Q: What does rev-vdW-DF2 give for gaseous Al(C7H9O2)3 (C7H9O2 has SMILES CC(=O)C1=C([O-])CCC1) (from the crystal with space group P21/c, 4 formula units per primitive cell)?
A: The electric dipole moment is 0.57 D and the mean Al-O bond length is 1.902 Å.

Task: estimate the DFT-PBEsol result for the band of the umbrella of CH3 bonded to C (mixed with the wag of CH2 bonded to C and N; 4 modes per cell) at the reacting site after the step N-H* + Hf(NEtMe)4 → N-Hf(NEtMe)3* + HNEtMe on AlN(10-10), with one NH2 on each top Al and one H on each top N (0.9 nm² cell) (remark: not checked against measurements; the product may have lower forms).
Answer: surface-normal component of the infrared intensity per cell 1.7 km/mol

Q: What does hybrid DFT (HSE06) give for interstitial H near the interface of HfO2 on Si(001) (0.3 Å into the Si from interface 1, the upper (001) face of Si against HfO2, bonded to 1 O at charge +1, bonded to 2 Hf at charge -1) (remark: one site in one model; one charge is only metastable; its depth differs with its charge; this method missed its lab check)?
A: The energy of the +1/-1 charge transition level above the valence-band maximum of silicon is 1.43 eV, the (+1/-1) charge transition level below the CBM of Si is -0.30 eV, the trap energy ET − EV for the +1/-1 transition, with respect to the a-HfO2 valence band is 3.60 eV and the separation between the amorphous HfO2 conduction-band edge and the +1/-1 trap level, EC − Et is 1.95 eV.

Task: estimate the r2SCAN+rVV10 with PBEsol's Born charges and ε∞ result for SrTiO3 perovskite (single-domain (110) thin film, +0.5% in-plane biaxial strain, P1 structure, pseudocubic notation with a ≤ b, 0 K, strain held fixed) (remark: this method missed its lab check; a very soft mode makes the permittivity uncertain normal to the film; functionals disagree over twofold along one direction; functionals disagree on how polar it is; the cell is polar, so this may be a frozen ferroelectric's response; its symmetry isn't settled; omits the quantum motion that keeps real SrTiO3 non-polar).
Answer: lowest principal static dielectric constant 136, intermediate principal component of the diagonalized static dielectric tensor 570 and largest eigenvalue of the static dielectric tensor 740

Task: estimate the RPBE//r2SCAN+rVV10 result for the reaction SiH3CH3(g) → SiH3* + CH3* (dissociative adsorption) at two neighbouring top atoms (bare Si and bare Si) on otherwise H-covered Si(111) (1.15 nm² cell) (remark: r2SCAN+rVV10 missed its lab check on barriers).
Answer: activation energy from the adsorbed state 1.09 eV, transition-state energy relative to the separated reactants 1.13 eV, reverse barrier height Eb,rev 3.06 eV and energetic span of the reaction path (largest rise from any state to a later one) 1.13 eV

Task: estimate the HSE06 on r2SCAN+rVV10 geometries result for an antiparallel-stacked HfS2 bilayer in the AbC AcB configuration (layers pressed together at 1 GPa, registry given from bottom to top, anions as capital letters) (remark: not checked against measurements).
Answer: VBM at Γ relative to the vacuum level above -6.974 eV, projected weight of the highest-energy valence band state on layer 1 from the bottom 60 %, projected weight of the highest-energy valence band state on layer 2 from the bottom 40 %, conduction band edge at M with respect to the vacuum level above the slab -4.941 eV, contribution of layer 1 from the bottom to the conduction band minimum 36 % and contribution of layer 2 from the bottom to the conduction band minimum 64 %

Q: What does hybrid DFT (HSE06) give for tungsten at the tantalum position (WTa) in ferroelectric LiO3Ta (remark: a less sure level)?
A: The zero-phonon line for hole capture in charge state 0 is 4.22 eV, the relaxation energy E_rel (hole capture, initial charge 0) is 1.03 eV, the mean energy of the phonons coupled to hole capture by a centre of charge 0 is 91 meV, the lower-bound Huang-Rhys factor for capture of a hole by the defect with charge 0 is 11.4, the classical barrier for nonradiative hole capture in charge state 0 is 2.48 eV and the peak emission energy Eem for hole capture at charge 0 (if radiative) is 3.20 eV.

Q: What does PBE0-D3(BJ)//ωB97X-D3(BJ) give for the gas-phase dissociation COBr2 → COBr + Br (remark: not checked against measurements)?
A: The bond dissociation energy (BDE) at 0 K is 2.50 eV.

Q: What does DFT-PBEsol give for Hf0.5Zr0.5O2, polar orthorhombic phase (Pca21) (Hf16Zr16O64 SQS (one configuration), (001) film strained biaxially by +2%, collective polarization reversal, o-t-o path) (remark: the same calculation in r2SCAN+rVV10 missed its lab check; the tetragonal structure is no minimum here, so the path may pass by others; real films switch at far lower fields)?
A: The intrinsic coercive field from max. dE/dP along the path, forward switching is 11.8 MV/cm and the intrinsic coercive field from the maximum slope of the switching path, backward is 11.8 MV/cm.

Q: What does DFT-PBEsol give for the band of the Si-H stretch of SiH bonded to two Ge and Si (one mode per cell) at the reacting site after the step SiH4(g) → SiH3* + H* (at the two atoms of one dimer (bare Si and bare Si)) on clean Si0.5Ge0.5(001)-2×1 (2.5 nm² cell) (remark: not checked against measurements; the product may have lower forms)?
A: The surface-normal component of the infrared intensity per cell is 8.6 km/mol.

Task: estimate the r2SCAN+rVV10 result for cubic (B1) AlN with 4.17% cation-site Ti and 4.17% anion-site C substitution (cell and ions relaxed to zero stress, single Al46Ti2C2N46 SQS cell) (remark: this method missed its lab check).
Answer: ΔE vs. wurtzite (B4) 281.6 meV per formula unit

Q: What does rev-vdW-DF2 give for the SiH3(ads) layer on MoSi2(110) (tetragonal phase, Mo/Si-term.) (in-plane cell area 1.25 nm²)?
A: The eΦ at an adsorbate coverage of 6.4 per nm² is 4.66 eV, the layer-averaged Bader charge of the adsorbates at a surface density of 6.4 nm⁻² is -0.17 e, the eΦ at an adsorbate coverage of 7.2 per nm² is 5.13 eV, the layer-averaged Bader charge of the adsorbates at a surface density of 7.2 nm⁻² is -0.21 e, the eΦ at an adsorbate coverage of 8.0 per nm² is 4.82 eV and the layer-averaged Bader charge of the adsorbates at a surface density of 8.0 nm⁻² is -0.15 e.

Task: estimate the scalar-relativistic MP2 result for the Fe–Te pair (neutral atoms, isolated) (lowest electronic state found, head-on collision, vs. center-of-mass energy) (remark: not checked against measurements; less sure, as one determinant describes the pair poorly).
Answer: minimum internuclear distance at a collision energy of 100 eV 1.101 Å

Task: estimate the DFT-PBEsol result for interstitial O at the Σ3 (112)[1-10] symmetric tilt grain boundary in CsCl-type RhAl (one solute atom per 0.87 nm²) (remark: not checked against measurements).
Answer: segregation energy at the most stable site, relative to an interstitial site in bulk RhAl (negative = favourable) -1.69 eV

Task: estimate the DFT (r2SCAN) result for an O atom (bonded to 1 In, 1 Ga and 1 Zn; 2.70 Å from the defect) at an O vacancy holding one H (charge +1; as H on metal; the missing O was bonded to 2 Ga and 1 Zn; nearest metals Zn at 2.2 Å, Ga at 2.2 Å, Ga at 2.4 Å, Zn at 2.8 Å and Ga at 3.2 Å) in amorphous InGaZnO4 (remark: not checked against measurements; a learned potential made the glass; without the cell's charged background, about 0.2 eV higher per unit of positive charge; with the core hole its sign may differ).
Answer: initial-state oxygen 1s core-electron binding energy minus its mean value in the film without defects -0.56 eV and O 1s binding energy shift in the initial-state approximation, relative to the same atom without the defect -0.27 eV

Q: What does B2GP-PLYP-D3(BJ)//ωB97X-D3(BJ) give for the reaction Se(NCO)2(g) + e⁻ → Se(NCO)⁻(g) + NCO(g) (remark: not checked against measurements)?
A: The thermochemical reaction threshold ΔE(0 K) is -0.01 eV.

Task: estimate the r2SCAN on r2SCAN+rVV10 geometries result for intact adsorbed H2O2 on amorphous SiO2 with 4.1 OH per nm² (coverage 0.69 per nm²) (remark: one small patch, and a learned potential made the glass; the surface is metastable, as it has a lower form).
Answer: vacuum level (VL) shift due to the adsorbate, referenced to the adsorbate-free surface 0.23 eV

Task: estimate the RPBE on r2SCAN geometries result for Co_W at the unstable stacking fault along the 1/2[1-11] slip path on (110) in cubic W (space group Im-3m) (remark: not checked against measurements).
Answer: segregation energy at the site closest to the fault plane (negative = bound) -0.667 eV

Q: What does RPBE//rev-vdW-DF2 give for C2 adspecies on the Si termination of Mo5Si3(110) (remark: the same calculation in rev-vdW-DF2 missed its lab check)?
A: The E_form using CH4 gas and H2 gas as references is 4.80 eV.

Task: estimate the transition-state theory on ωB97M-V//r2SCAN+rVV10 result for the reaction N-H* + SiMe2(tBu)(NMe2) → N-SiMe2(tBu)* + HNMe2 (SiMe2(tBu)(NMe2) = (tert-butyl)(dimethylamino)dimethylsilane) on a-Si3N4 with an areal density of 4.3 per nm² for NH2 and 4.3 per nm² for NH (at a gas pressure of 10 Pa, in a 1.16 nm² simulation cell) (remark: r2SCAN+rVV10 missed its lab check on sticking probabilities; its edge-sharing tetrahedra may be unusually reactive; one patch of a glass that a learned potential made; the slab has a lower form).
Answer: log10 of the net turnover frequency in s⁻¹ at 150 °C, neglecting competing reactions -14.2, log10 of the net turnover frequency in s⁻¹ at 250 °C, neglecting competing reactions -12.1, log10 of the net turnover frequency in s⁻¹ at 350 °C, neglecting competing reactions -10.7 and log10 of the net turnover frequency in s⁻¹ at 450 °C, neglecting competing reactions -9.7

Q: What does B3LYP-D4/C-PCM give for the third intermediate in the aqueous cleavage of the Si-N bond of Si(NH2)F2-NH2 (a cluster model of silicon nitride) by water (3 further explicit waters, in pure water, associative path; at this point: adduct)?
A: The interatomic distance r(Si-N) for the bond to the departing group is 1.953 Å, the new Si–O bond length is 1.676 Å and the angle subtended at the central atom by the added group and the leaving group is 86 deg.

Task: estimate the harmonic transition-state theory on optB88-vdW//rev-vdW-DF2 result for the reaction Ti(CH3CH(CH2)CH3)(N(CH3)2)2Cl* + H* → Ti(N(CH3)2)2Cl* + CH3CH(CH3)CH3* on Al-terminated γ-TiAl(110) (remark: the same calculation in rev-vdW-DF2 missed its lab check on barriers).
Answer: log10 of the forward rate constant in s⁻¹ at 200 °C, per site at unit coverages 3.7, log10 of the forward rate constant in s⁻¹ at 300 °C, per site at unit coverages 5.4, log10 of the forward rate constant in s⁻¹ at 400 °C, per site at unit coverages 6.6 and base-10 logarithm of the per-site reverse rate constant in s⁻¹ at 300 °C and unit coverages -1.9

Task: estimate the r2SCAN-D4//ωB97X-D3(BJ) result for the gas-phase reaction WCl5 + HOSiH2OSiH2OH → W(OSiH2OSiH2OH)Cl4 + HCl (path: proton relay through the neighboring OH; second reactant: a molecular model of a pair of neighbouring silanols; surface modeled: silica) (remark: not checked against measurements; the direct proton transfer may be lower; strong spin-orbit coupling is left out).
Answer: H(TS) − H(separated reactants) at 298 K on the doublet (S = 1/2) surface -41.1 kJ/mol

Task: estimate the DFT (r2SCAN) result for fluorine incorporated in place of oxygen in an amorphous oxide of In, Ga and Zn in the atomic ratio 1:3:2 (Q = +1, fluoride ion, CN = 3, r(Ga–F) = 1.81 Å, r(Zn–F) = 2.10/2.37 Å) (remark: a learned potential made the glass).
Answer: highest local vibrational mode frequency of the defect (harmonic, frozen host) 557 cm⁻¹ and AIM charge q(F) of that atom -0.79 e

Task: estimate the DFT (LDA) result for antipolar Pbca-Hf0.5Zr0.5O2 with 12.5% of the host cations replaced by tin (cell and ions relaxed to zero stress, single Hf14Zr14Sn4O64 SQS cell) (remark: not checked against measurements).
Answer: energy above the polar orthorhombic phase (Pca2_1) -13.8 meV per formula unit

Q: What does r2SCAN-D4//ωB97X-D3(BJ) give for the gas-phase dissociative electron attachment e⁻ + Me2SO → CH3SO + CH3⁻ (parent molecule: dimethyl sulfoxide) (remark: not checked against measurements)?
A: The thermochemical reaction threshold ΔE(0 K) is 2.12 eV.

Q: What does transition-state theory on rev-vdW-DF2//r2SCAN+rVV10 (no better than guessing on published processes) give for the initial uptake of Mo(CO)6 after the inhibitor acetylacetone (enol) (100 Pa; a full layer wherever it stays) on clean W(110) vs. a-Si3N4, σ(NH2) = 4.3 nm⁻², σ(NH) = 4.3 nm⁻² (precursor pressure of 10 Pa) (remark: this method missed its lab check on sticking probabilities; first steps on ideal surfaces, not a film's selectivity; one patch of a glass that a learned potential made; the slab has a lower form; this approach missed its lab check on selectivity; uptake on W(110) is rough)?
A: The decadic logarithm of the uptake rate ratio r(W(110))/r(Si3N4) at 150 °C is -14.4, the decadic logarithm of the uptake rate ratio r(W(110))/r(Si3N4) at 250 °C is -12.1 and the decadic logarithm of the uptake rate ratio r(W(110))/r(Si3N4) at 350 °C is -10.5.

Q: What does ωB97M-V//ωB97X-D3(BJ) give for the gas-phase ion-pair formation e⁻ + GaMeF → GaMe⁺ + F⁻ + e⁻ (remark: not checked against measurements)?
A: The thermochemical reaction threshold ΔE(0 K) is 8.45 eV.

Task: estimate the DFT (r2SCAN) result for glide on (0001) with slip vector 1/3[1-100] in hexagonal Os (space group P6_3/mmc) (3% compressive strain normal to the plane, including the work done against the constant normal stress) (remark: not checked against measurements).
Answer: unstable stacking energy, atoms relaxed only perpendicular to the fault plane 1702 mJ/m², fractional slip displacement at the energy maximum, relaxed only along the plane normal 0.56, τ_max (relaxed only along the normal) 31.21 GPa and GSFE at full slip (normal relaxation only) 1046 mJ/m²

Task: estimate the r2SCAN+rVV10 result for the reaction Ru(chd)(CO)3 → Ru(chd)(CO)2* + CO* (Ru(chd)(CO)3 = tricarbonyl(1,3-cyclohexadiene)ruthenium) at a full inhibitor layer of acetic acid (bound by AcOH → C2H3O2* + ½ H2; 7.6 per nm²), less one molecule per cell, on bare Ru(0001) (1.57 nm² cell) (remark: not checked against measurements; from a constrained structure, not a true saddle; the inhibitors move aside, over an unknown barrier).
Answer: transition-state energy relative to the separated reactants 2.27 eV, activation barrier from the adsorbed state 2.80 eV and inhibitor-induced shift in transition-state energy (inhibited minus uninhibited surface, each at its best site) 6.33 eV

Task: estimate the harmonic transition-state theory on optB88-vdW//rev-vdW-DF2 result for *CH3 + *O → *CH2 + *OH on Mo(321) (remark: the same calculation in rev-vdW-DF2 missed its lab check on barriers).
Answer: log10 of the forward rate constant in s⁻¹ at 200 °C, per site at unit coverages -1.7, log10 of the forward rate constant in s⁻¹ at 300 °C, per site at unit coverages 0.9, log10 of the forward rate constant in s⁻¹ at 400 °C, per site at unit coverages 2.6 and base-10 logarithm of the per-site reverse rate constant in s⁻¹ at 300 °C and unit coverages 7.1

Task: estimate the ωB97M-V/SMD//B3LYP-D4 result for the Si–H bond-breaking reaction of the model silicon cluster Si(SiH3)3-H with HF2⁻ in water (with 3 extra explicit water molecules and 1 M etchant, via an associative route) (remark: this method missed its lab check; the change with temperature is unreliable).
Answer: largest free energy barrier at 80 °C measured from the reactants or any preceding minimum 91.3 kJ/mol and log10 of the reaction rate per bond in 1/s from the Eyring equation at 80 °C with 1 M etchant -0.6